Computed values

Task: estimate the PET-MAD-S 1.6 (machine-learned potential) result for Ba3SiI2 [Immm] (remark: without LO-TO splitting).
Answer: highest optical phonon frequency at Γ 205 cm⁻¹

Q: What does EAM (force field) give for TiFePd2 [I4/mmm] (remark: without LO-TO splitting)?
A: The highest optical phonon frequency at Γ is 279 cm⁻¹.